[HSEsol] tetragonal AgK3S2 [#132]: calculated minimum direct band gap = 3.10 eV, ρ = 2.62 g/cm3
[HSE06] Na3Mg2Cd4P5 [R-3m]: calculated minimum direct band gap = 1.09 eV
[r2SCAN+U] perovskite FeO3Ti [#62]: calculated minimum direct band gap = 1.54 eV
[HSE06] rhombohedral K2O3Sn2 [#166]: calculated minimum direct band gap = 1.64 eV
[HSEsol] orthorhombic K2PtS2 [#71]: calculated minimum direct band gap = 3.07 eV, ρ = 4.77 g/cm3, energy above the convex hull of competing phases = -110 meV/atom
[HSE06] tetragonal Bi2ClLuO4 [#123]: calculated minimum direct band gap = 2.72 eV
[HSEsol] Mg3TeSe2 [R3m]: calculated minimum direct band gap = 2.55 eV, ρ = 3.53 g/cm3, energy above the convex hull of competing phases = 37 meV/atom
[r2SCAN+U+rVV10] stibivanite (O5Sb2V) [#15]: calculated minimum direct band gap = 2.27 eV